First-principles data

amorphous In-Ga-Zn oxide (In:Ga:Zn = 1:4:1), O atom (bonded to 2 Ga and 1 Zn at 1.80 to 1.98 Å), defect-free, quenched sample 3; LAK on r²SCAN geometries (remark: such values missed their lab check; a learned potential made the glass); ¹⁷O quadrupole coupling constant (C_Q): -4.64 MHz
gas-phase dissociative electron attachment e⁻ + ZnCpCl → ZnCp + Cl⁻; CCSD(T)//ωB97X-D3(BJ) (remark: not checked against measurements); 0 K thermochemical limit for the reaction: 0.88 eV
amorphous GaZnO_x (Ga/Zn = 1/2), Ga atom (bonded to 4 O; 3.53 Å from the defect) at interstitial H (charge -1; as H on metal; nearest metals Zn at 1.6 Å, Zn at 1.7 Å, Ga at 2.7 Å, Zn at 3.0 Å and Ga at 3.5 Å); LAK on r²SCAN geometries (remark: such values missed their lab check; a learned potential made the glass; usually not the lowest form at this charge; includes a lasting rearrangement of the glass); C_Q(⁷¹Ga): -11.3 MHz
amorphous In-Ga-Zn oxide (In:Ga:Zn = 2:3:1), In atom (bonded to 5 O; 3.78 Å from the defect) at an O vacancy holding two H (charge +2; as one H on metal and a hydroxyl; the missing O was bonded to 1 In and 2 Ga; nearest metals Ga at 1.9 Å, In at 1.9 Å, Ga at 3.1 Å, Ga at 3.2 Å and Ga at 3.6 Å); LAK on r²SCAN geometries (remark: such values missed their lab check, which had only other elements; a learned potential made the glass; includes a lasting rearrangement of the glass); C_Q(¹¹⁵In): 203 MHz
pristine TiN(100), one impact of a neutral 5 eV H atom, impacting along the normal, in-plane distances 1.08 Å from the uppermost N and 1.12 Å from Ti 0.2 Å below the top, at 0 K; r²SCAN molecular dynamics (remark: not checked against measurements; one trajectory, not a mean; leaves out the loss to the electrons, which may be larger); number of target bonds broken and not re-formed: 0.00
Ge impurity at the (21-31) twin boundary of hcp Ru, preferred segregation site, areal solute density 1/0.93 nm⁻²; r2SCAN meta-GGA; distance between the germanium solute and its closest ruthenium neighbor: 2.40 Å; net Bader charge of the Ge solute: 0.19 e; Voronoi atomic volume of segregated Ge: 14.1 Å3
monoclinic ZrO2, F–Ca complex (FO–CaZr), q = -1, 3-fold coordinated O site, host O–Zr bond lengths 2.05–2.16 Å; r2SCAN meta-GGA (remark: such values missed their lab check, which had only other elements); initial-state Zr 3d core-level shift ΔEB with respect to the perfect crystal for the atom at 2.8 Å from the defect centre: 0.00 eV; initial-state Zr 3d core-level shift ΔEB with respect to the perfect crystal for the atom at 3.1 Å from the defect centre: 0.07 eV; initial-state Zr 3d core-level shift ΔEB with respect to the perfect crystal for the atom at 3.5 Å from the defect centre: -0.37 eV; initial-state Zr 3d core-level shift ΔEB with respect to the perfect crystal for the atom at 4.1 Å from the defect centre: -0.38 eV
nitrogen vacancy near the Al2SiO5/GaN(0001) interface, N-face GaN(000-1)/Al2SiO5, interface no. 2, 0.8 Å on the GaN side; TASK (remark: one site in one model; shallow levels aren't counted; includes a wider rearrangement of the stack); charge state with minimum formation energy at the GaN VBM: 3 e; most stable defect charge when the Fermi energy is at the bottom of the GaN conduction band: -1 e
H_i close to the Ge(001)–GeO2 boundary, 5.0 Å into the amorphous GeO2 from interface 1, bonded to 1 O at charge +1, bonded to 1 O at charge -1, Fermi level at the VBM of Ge, against H2 molecules; r2SCAN meta-GGA (remark: one site in one model; includes a wider rearrangement of the stack; the H stays a proton, with its electrons on the stack's own atoms; not converged with the cell's size; not checked against measurements); formation energy of the defect with charge q = -1: 0.57 eV
In at the Mo/TiN coincidence phase boundary, (110) plane of Mo against the N-terminated (111) plane of TiN, 0.98 nm² of interface per solute atom, surface cell ratio 14:13, relative rotation 0.8°, residual TiN strain 0.2% / -2.7%; RPBE (remark: the same calculation in r2SCAN missed its lab check; an idealized interface, with no sites tried inside the TiN; the fracture surfaces are metastable); change in Griffith work of interfacial separation per solute atom (Rice-Wang, negative if embrittling), solute on the TiN fracture surface: -2.24 eV
gaseous SnCl3(acac), name: (acetylacetonato)trichlorotin; binary-encounter-Bethe (BEB) theory on G0W0 levels//ωB97X-D3(BJ) (remark: not checked against measurements); σ_ion (total, electron impact, 70 eV): 28.5 Å²; σ_ion (total, electron impact, 100 eV): 27.8 Å²; σ_ion (total, electron impact, 200 eV): 22.0 Å²; σ_ion (total, electron impact, 500 eV): 12.8 Å²; σ_ion (total, electron impact, 1000 eV): 7.76 Å²
orthorhombic MgZnO2 (Pmc2₁) doped with Cl at 1.56% of the O sites, i.e. 6.6×10²⁰ Cl per cm³, ordered alloy, periodic array of neutral dopants, site beside 2 Mg and 2 Zn, at the undoped r2SCAN lattice, site symmetry m, no spin-orbit coupling; r2SCAN meta-GGA (remark: the same calculation in HSE06 missed its lab check; another form is close in energy, and other methods may prefer it); optical mass for E ∥ a in the rigid-band model of the undoped crystal at matched electron density: 0.429 m_0; b-axis optical effective mass of the pure host with the Fermi level rigidly shifted to give the same electron density: 0.448 m_0; optical effective mass along the c axis (undoped host, rigid bands, same electron concentration): 0.439 m_0